{"formula": "C8H4K2O4", "sg": "P2_1/c", "xc": "r2SCAN+rVV10 shifted to the HSE06 gap", "n(0)": 1.72, "clamped-ion dielectric permittivity ε(∞)": 2.96, "refractive index at 589 nm": 1.76, "double refraction at long wavelengths": 0.281, "Δn(589 nm)": 0.316, "V_d": 24}
{"formula": "Zr6In2S", "sg": "Fm-3m", "xc": "r2SCAN shifted to the HSE06 gap", "remark": "The value of refractive_index_at_long_wavelengths lies beyond what a crystal can have, so it's doubtful", "n(0)": 9.09, "clamped-ion dielectric permittivity ε(∞)": 82.6, "refractive index at 589 nm": 3.72, "direct optical absorption onset E_onset at 1 μm⁻¹ [eV]": 0.20, "theoretical onset–gap separation (E_onset − E_gap) [eV]": 0.08, "direct optical absorption onset E_onset at 10 μm⁻¹ [eV]": 0.34}
{"formula": "NaLiCoBr4", "sg": "I-4", "xc": "r2SCAN+U+rVV10 shifted to the HSE06 gap", "n(0)": 1.72, "clamped-ion dielectric permittivity ε(∞)": 2.95, "refractive index at 589 nm": 1.75, "double refraction at long wavelengths": 0.054, "Δn(589 nm)": 0.060, "V_d": 31}
{"formula": "Na4AgVCl8", "sg": "Cmmm", "xc": "r2SCAN+U+rVV10 shifted to the HSE06 gap", "n(0)": 1.73, "clamped-ion dielectric permittivity ε(∞)": 3.01, "refractive index at 589 nm": 1.88, "double refraction at long wavelengths": 0.144, "Δn(589 nm)": 0.463, "direct optical absorption onset E_onset at 1 μm⁻¹ [eV]": 2.34}
{"formula": "Na3Y2BiSe6", "sg": "C2/m", "xc": "r2SCAN+rVV10 shifted to the HSE06 gap", "n(0)": 2.56, "clamped-ion dielectric permittivity ε(∞)": 6.55, "refractive index at 589 nm": 2.77, "double refraction at long wavelengths": 0.157, "Δn(589 nm)": 0.210, "V_d": 9.7}
{"formula": "Cs2LaCeS4", "sg": "P-3m1", "xc": "r2SCAN+rVV10 shifted to the HSE06 gap", "n(0)": 2.00, "clamped-ion dielectric permittivity ε(∞)": 4.00, "refractive index at 589 nm": 2.05, "double refraction at long wavelengths": 0.062, "Δn(589 nm)": 0.073, "V_d": 25}
{"formula": "LaWO4F", "sg": "C2/m", "xc": "r2SCAN shifted to the HSE06 gap", "n(0)": 1.75, "clamped-ion dielectric permittivity ε(∞)": 3.06, "refractive index at 589 nm": 1.78, "double refraction at long wavelengths": 0.061, "Δn(589 nm)": 0.065, "V_d": 40}
{"formula": "epsilon-VO(PO4)", "sg": "Cc", "xc": "r2SCAN shifted to the HSE06 gap", "n(0)": 2.05, "clamped-ion dielectric permittivity ε(∞)": 4.20, "refractive index at 589 nm": 2.14, "double refraction at long wavelengths": 0.071, "Δn(589 nm)": 0.069, "V_d": 14}
{"formula": "NASICON-type MnTi4(PO4)6", "xc": "r2SCAN+U shifted to the HSE06 gap", "n(0)": 1.82, "clamped-ion dielectric permittivity ε(∞)": 3.33, "refractive index at 589 nm": 1.87, "double refraction at long wavelengths": 0.005, "Δn(589 nm)": 0.008, "V_d": 23}
{"formula": "Sn(HF2)F3", "sg": "C2/c", "xc": "r2SCAN+rVV10 shifted to the HSE06 gap", "n(0)": 1.46, "clamped-ion dielectric permittivity ε(∞)": 2.13, "refractive index at 589 nm": 1.47, "double refraction at long wavelengths": 0.063, "Δn(589 nm)": 0.065, "V_d": 78}
{"formula": "C26H22MnN12", "sg": "P-1", "xc": "r2SCAN+rVV10 shifted to the HSE06 gap", "n(0)": 1.78, "clamped-ion dielectric permittivity ε(∞)": 3.16, "refractive index at 589 nm": 1.82, "double refraction at long wavelengths": 0.273, "Δn(589 nm)": 0.299, "V_d": 24}
{"formula": "KSbCl4", "sg": "C2/c", "xc": "r2SCAN+rVV10 shifted to the HSE06 gap", "n(0)": 1.90, "clamped-ion dielectric permittivity ε(∞)": 3.59, "refractive index at 589 nm": 1.96, "double refraction at long wavelengths": 0.168, "Δn(589 nm)": 0.202, "V_d": 19}
{"formula": "Sr2AcPaSb4", "sg": "P2/m", "xc": "r2SCAN+rVV10 shifted to the HSE06 gap", "n(0)": 3.85, "clamped-ion dielectric permittivity ε(∞)": 14.8, "refractive index at 589 nm": 3.13, "double refraction at long wavelengths": 0.358, "Δn(589 nm)": 0.283, "direct optical absorption onset E_onset at 1 μm⁻¹ [eV]": 0.65}
{"formula": "KTl2PuF6", "sg": "C2/m", "xc": "r2SCAN shifted to the HSE06 gap", "n(0)": 1.65, "clamped-ion dielectric permittivity ε(∞)": 2.72, "refractive index at 589 nm": 1.69, "double refraction at long wavelengths": 0.018, "Δn(589 nm)": 0.036, "direct optical absorption onset E_onset at 1 μm⁻¹ [eV]": 3.03}
{"formula": "NdSmO2Cl2", "sg": "P4mm", "xc": "r2SCAN shifted to the HSE06 gap", "n(0)": 1.99, "clamped-ion dielectric permittivity ε(∞)": 3.94, "refractive index at 589 nm": 2.02, "double refraction at long wavelengths": 0.040, "Δn(589 nm)": 0.042, "V_d": 43}
{"formula": "Ba2ZrVO6", "sg": "I4/mmm", "xc": "r2SCAN+U shifted to the HSE06 gap", "n(0)": 2.17, "clamped-ion dielectric permittivity ε(∞)": 4.71, "refractive index at 589 nm": 2.24, "double refraction at long wavelengths": 0.080, "Δn(589 nm)": 0.100, "direct optical absorption onset E_onset at 1 μm⁻¹ [eV]": 3.69}